r²SCAN+rVV10 with HSE06 band edges predicts that tetragonal Bi2OS2(001)/cubic gallium arsenide (100) has a valence band lineup (Bi2OS2 measured from GaAs) of -1.32 eV and a conduction band lineup (Bi2OS2 measured from GaAs) of -1.68 eV. r²SCAN+rVV10 predicts that cubic aluminum(100) on orthorhombic zirconia(100) (remark: this method failed a lab check: work of separation) has a work of separation per unit area of 1.16 J/m2. r²SCAN+rVV10 gives monoclinic zinc metasilicate (010) on hexagonal molybdenum ditelluride (0001), fit 2 a work of separation per unit area of 0.308 J/m2, a shortest distance across the interface of 2.89 Å and an interface dipole potential of 0.435 eV. r²SCAN+rVV10 predicts that orthorhombic Sr2PdO3(001) on orthorhombic La2TiO5(001) has a work of separation per unit area of 1.65 J/m2, a shortest distance across the interface of 1.99 Å and an interface dipole potential of -0.774 eV. r²SCAN+rVV10 with HSE06 band edges gives hexagonal tungsten disulfide (0001)/rhombohedral lanthanum aluminate (0001) a valence band lineup (WS2 measured from LaAlO3) of 1.79 eV and a conduction band lineup (WS2 measured from LaAlO3) of -1.95 eV. r²SCAN+rVV10 gives cubic platinum(110) on cubic lithium zinc nitride (110) a shortest distance across the interface of 2.10 Å and an interface dipole potential of 1.90 eV. r²SCAN+rVV10 gives silver(111) deposited on strontium fluoride (111) an equilibrium interface separation d_eq of 2.61 Å. r²SCAN+rVV10 gives cubic SmRh(110) on cubic aluminum arsenide (110) (remark: this method failed a lab check: work of separation) a work of separation per unit area of 1.88 J/m2. r²SCAN+rVV10 predicts that tetragonal AlInP2(100) [zincblende (110)] on tetragonal tin dioxide (110), fit 3 has a work of separation per unit area of 1.79 J/m2, a shortest distance across the interface of 1.68 Å and an interface dipole potential of -0.846 eV. r²SCAN+rVV10 predicts that orthorhombic nickel germanide (001) on cubic cadmium telluride (100) has a shortest distance across the interface of 2.46 Å and an interface dipole potential of -1.02 eV. r²SCAN+rVV10 predicts that hexagonal magnesium(0001) on cubic potassium telluride (111) has a shortest distance across the interface of 2.90 Å and an interface dipole potential of 1.37 eV. r²SCAN predicts that Hf5N2 in C2/c, No. 15 has a formation energy from the elements of -1.16 eV per atom.